Computed values

Within HISS, S$_\text{C}$ (site 2 of 2) in monoclinic Hf$_{8}$C$_{3}$N$_{2}$ (C2/m) (1/6 substitution) is found to have a density of states within about 0.4 eV of the Fermi level of 0.354 states/eV per atom.
Within r2SCAN meta-GGA, monoclinic Al$_{6}$Ru$_{5}$ (C2/m) is found to have a density of states within about 0.4 eV of the Fermi level of 0.681 states/eV per atom.
Within r2SCAN meta-GGA, Au$_\text{Ag}$ in cubic ZnAgYLa (F$\bar{4}$3m) (1/8 substitution) is found to have a density of states within about 0.4 eV of the Fermi level of 0.881 states/eV per atom.
Within vdW-DF3-opt2, the (10$\bar{1}$0) surface of trigonal GaZnNi$_{4}$Hf$_{2}$ (P$\bar{3}$m1) (slab thickness = 10.5 Å) is found to have a density of states within about 0.2 eV of the Fermi level of 0.580 states/eV per atom.
Within DFT (PBEsol), TiRhP (P-62m) is found to have an elastic constant C33 of 325.3 GPa, an elastic constant C44 of 112.2 GPa, a Poisson's ratio (Hill average) of 0.295, a longitudinal speed of sound in a polycrystal of 7.017 km/s, a transverse speed of sound in a polycrystal of 3.786 km/s and an elastic Debye temperature of 528.6 K.
Within r2SCAN meta-GGA, Pt substituting for Ta in TaAs (I41md) (1 in 18) is found to have a theoretical gap between filled and empty levels of 0.000 eV.
The (11$\bar{2}$0) surface of rhombohedral SrLi$_{4}$As$_{2}$ (R$\bar{3}$m) (slab thickness = 10.9 Å) was studied in HSE06 hybrid DFT, where its mean distance to the nearest neighbour equals 2.605 Å, its distance between the film's outermost nuclei equals 8.897 Å and its shortest distance between two atoms equals 2.402 Å.
I$_\text{Se}$ in a sheet of ordered GaSe$_{0.5}$S$_{0.5}$ (1/8 substitution) was studied in HSE06 hybrid DFT, where its substitution energy equals 2.0 eV.
Within r2SCAN meta-GGA, the (101) surface of tetragonal Al$_{5}$Pd$_{4}$Co (P4/mmm) (slab thickness = 5.8 Å) (remark: doubtful) is found to have a surface energy of 2.0 J/m2.
Within r2SCAN meta-GGA, Sn$_\text{Si}$ (site 2 of 2) in triclinic ordered Pt$_{2}$Ge$_{0.2}$Si$_{0.8}$ (P$\bar{1}$) (1/8 substitution) is found to have a density of states within about 0.4 eV of the Fermi level of 0.213 states/eV per atom.
The (10$\bar{1}$0) surface of hexagonal Zn$_{6}$Pd$_{3}$La$_{2}$ (P$\bar{6}$2m) (slab thickness = 19.8 Å) was studied in r2SCAN+SOC, where its work function equals 3.5 eV.
Within PET-OMAD-S (machine-learned potential), the (10$\bar{1}$0) surface of wurtzite LiBr (slab thickness = 14.3 Å) is found to have a surface energy of 0.2 J/m2.
Sn$_\text{Bi}$ in monoclinic BiTl$_{2}$YS$_{4}$ (P2/m) (1/4 substitution) was studied in PET-OMAD-S (machine-learned potential), where its substitution energy equals 0.2 eV.
A sheet of InGa2Te3 (Cm) (1 layer) was studied in HSE06+D3(BJ), where its theoretical band gap equals 2.1 eV.
Within DFT (PBEsol), Ag$_\text{Ir}$ in tetragonal AlGaIr$_{4}$Fe$_{2}$ (P4/mmm) (1/16 substitution) is found to have a density of states within about 0.4 eV of the Fermi level of 0.750 states/eV per atom, a spin polarisation near the Fermi level of -62.27 %, a net spin moment of the cell of 32.55 μB and a largest spin moment on one atom of 3.124 μB.
Within DFT (PBEsol), a (10-10) film of Mg2Eu (about 11 Å thick, with Sr for the outermost Eu) is found to have a net magnetic moment of 1.2 μB/atom.
Within DFT (PBEsol), Ti$_\text{Ta}$ in triclinic Nb$_{5}$TaAs$_{2}$P$_{4}$ (P1) (1/4 substitution) is found to have a substitution energy of -0.2 eV.
Within rVV10, PbBi2S4 (R-3m) is found to have a hole mass (harmonic mean over directions) of 0.418 m_e, a shear modulus (Hill average) of 23.83 GPa, a Young's modulus (Hill average) of 59.98 GPa, an elastic constant C11 of 90.86 GPa and an elastic constant C12 of 27.46 GPa.
Within r2SCAN meta-GGA, Ga$_\text{Co}$ (9-fold site) in trigonal AlCoHf (P31m) (1/9 substitution) is found to have a substitution energy of -0.4 eV.
Within r2SCAN+SOC, tetragonal In$_{5}$Ti$_{2}$ (P4/mbm) is found to have a density of states within about 0.4 eV of the Fermi level of 0.631 states/eV per atom.
Within WC, the (100) surface of TlIn4I5 (Immm) (7.2 Å film) (remark: doubtful: it includes the strain energy of another functional's geometry) is found to have a surface energy of 0.2 J/m2.
Within HSE06 hybrid DFT, Mn$_\text{Mg}$ (4-fold site) in hexagonal Mo$_{3}$Mg$_{2}$O$_{8}$ (P6$_{3}$mc) (1/4 substitution) (remark: doubtful: it includes the strain energy of another functional's geometry) is found to have a substitution energy of 1.1 eV.
Within HSE06 hybrid DFT, neutral V$_\text{Ge}$ (next to 2 Ge, 4 Ir and 2 Ni) in orthorhombic NiIrGe$_{2}$ (Pmc2$_{1}$) (32 atoms per supercell, pure elements as reference) (remark: doubtful: it includes the strain energy of another functional's geometry) is found to have a formation energy of 3.2 eV.
Within r2SCAN+rVV10, the (110) surface of Ni2AgCu5 (Pmm2) (4.2 Å film) is found to have a density of states within about 0.2 eV of the Fermi level of 0.851 states/eV per atom.